DFT results

compound & space group & functional & mean distance from the K site to its 6 nearest neighbours [Å] \\
\hline
monoclinic AuCl2HK4 & #10 & HSE06 & 3.191 \\
K2Pb2Se3 & C2/m & r2SCAN & 3.520 \\
monoclinic BiK2LaS4 & #10 & r2SCAN & 3.227 \\
Rb2KInI4 & P2/m & r2SCAN & 3.556 \\